Calculations on the cleavage of the Si–F bond in the Si(SiH₃)₃–F cluster model of halogen-etched silicon by OH⁻ in aqueous solution (1 further explicit water, etchant at 1 mol/L, associative path) with LC-ωPBE-D3(BJ)/SMD//B3LYP-D4 (remark: this method missed its lab check; rough, as its top isn't a saddle; with so few waters the separated reactants lie too high, so the etchant seems too reactive) yield a Gibbs free energy barrier at 25 °C (largest rise from the reactants or any preceding minimum) of 31.8 kJ/mol and a log10 of the per-bond transition state theory rate in s⁻¹ at 25 °C in 1 M etchant of 7.2.

With r2SCAN+rVV10, we obtain for Ba-substituted m-phase Hf₀.₅Zr₀.₅O₂ (P21/c) with a Ba cation fraction of 3.12% and a compensating O-vacancy fraction of 1.56% (epitaxially strained to the (111) plane of the polar phase at -1% biaxial strain, in its own lowest-energy orientation, single Zr₁₆Hf₁₅BaO₆₃ SQS) (remark: the monoclinic phase is strongly distorted) a mean Born dynamical charge of Ba of 2.88 e, a mean Born dynamical charge of Hf of 5.21 e, a mean Born dynamical charge of Zr of 5.28 e and a mean Born dynamical charge of O of -2.63 e.

With HSE06 at r2SCAN's lattice, we obtain for the N(C)–N(C) center in 4H-silicon carbide (4H polytype, charge state 0, point group Cs) an avg. N–Si separation (3 Si neighbours, N of the defect more distant from its closest Si) of 1.841 Å and a ⟨d(N–Si)⟩ (3 neighbors, defect N with the smaller minimum N–Si distance) of 1.800 Å.

With r2SCAN on HSE06 geometries, we obtain for Sb on Al's site in alpha-Al2O3 [R-3c] (charge -3, spin 1/2, about C1 symmetry) (remark: this charge is never the stable one) a summed spin population Σρ(Al) of 0.13 electrons, a summed spin population Σρ(O) of 0.46 electrons and a summed spin population Σρ(Sb) of 0.41 electrons.

Calculations on the etch reaction HfF4(s) + CH3CN(g) → HfF4(CH3CN)(g) of bulk solid HfF₄ [C2/c] with RPBE//r2SCAN+rVV10 (remark: only r2SCAN+rVV10 has a lab check's verdict) yield an overall reaction energy per atom removed of -0.01 eV.

Calculations on gallium-doped wurtzite AlN (33.3% of cation sites) (relaxed lattice parameters and positions (zero stress), one Al₃₂Ga₁₆N₄₈ SQS, no configurational averaging) with DFT (r2SCAN) yield a cell parameter a of 3.131 Å and a lattice parameter c of 5.056 Å.

With transition-state theory on r2SCAN+rVV10, we obtain for the reaction MoCl5 → MoCl4* + Cl* at a full inhibitor layer of aniline (bound by aniline + OH* → C6H6N* + H2O; 3.9 per nm²) on a-Ta₂O₅ (4.7 OH/nm²) (1.27 nm² supercell, gas pressure 10 Pa) (remark: not checked against measurements; from a constrained structure, not a true saddle; its electronic state is in doubt; one patch of a glass that a learned potential made; the adsorbed precursor is ionized, so this holds only at about one per cell; the constraint may raise the top; the slab has a lower form; with estimated vibrations) a log10 of the frequency factor for reaction of the adsorbed molecule in s⁻¹ at 400 °C of 13.0 and a log10 of the surface reaction rate constant relative to the adsorbed state, k in s⁻¹, T = 400 °C of -3.3.

With r2SCAN ΔSCF on r2SCAN+rVV10 geometries, we obtain for an O atom (bonded to Cr; one of 2 alike) of gaseous dichlorodioxochromium (CrO2Cl2) (isolated, in vacuum) an O 1s BE (vs. E_vac, one-point calibration to experiment) of 538.75 eV, a ΔEB(O 1s) relative to O bound to 2 H in H₂O(g) of -1.15 eV, an initial-state term of ΔEB(O 1s) relative to O attached to 2 H in H₂O gas of 2.21 eV and a final-state component ΔE_final of the O 1s shift from O bonded to 2 H in H₂O gas of -3.36 eV.

With B2GP-PLYP-D3(BJ)//ωB97X-D3(BJ), we obtain for the gas-phase dissociative electron attachment e⁻ + CH2OH → HCHO + H⁻ (parent molecule: hydroxymethyl radical) (remark: not checked against measurements) a thermochemical threshold at 0 K of 0.69 eV.

With r2SCAN-D4//PBE0-D3(BJ), we obtain for the gas-phase reaction ScCp2(OtBu) → ScCp2 + OtBu (remark: not checked against measurements) a bond dissociation enthalpy (BDE) at 298 K of 433.0 kJ/mol.

Calculations on the reaction Cu(hfac)2* → Cu(CF3C(O)CC(CF3)O)(hfac)* + H* on Al-terminated θ-CuAl2(001) precovered with 2.7 CH3 per nm² (1.83 nm² cell, hfac: hexafluoroacetylacetonate) with harmonic transition-state theory on rev-vdW-DF2 (remark: this method missed its lab check on clean surfaces' barriers; the surface itself rearranges; it may split as it lands; the barrier may be too high, as the path starts above the reactants' lowest state; may be too fast, as any rise to the separated fragments isn't counted) yield a log10(k1/s⁻¹), forward step, T = 200 °C of -12.4, a log10(k1/s⁻¹), forward step, T = 300 °C of -7.9 and a log10(k1/s⁻¹), forward step, T = 400 °C of -4.8.

With ωB97M-V//ωB97X-D3(BJ), we obtain for electron-attachment-induced OH loss from gas-phase GaH₂(OH) giving GaH₂⁻ (remark: not checked against measurements) a thermochemical threshold at 0 K of 3.38 eV.